First-principles data

| Compound | Case | Method | Remark | Dopant scattering potential for holes (rms matrix element times cell volume, between states 0.81 Å⁻¹ apart and 0.29 eV from the band edge) [eV Å³] |
|---|---|---|---|---|
| Cd-doped GaP (F-43m, 6.25% of Ga sites substituted, 1.5×10²¹ cm⁻³) | periodic dopants in charge state q = 0, undoped lattice parameters from r2SCAN, w/o SOC | r²SCAN | not checked against measurements | 94 |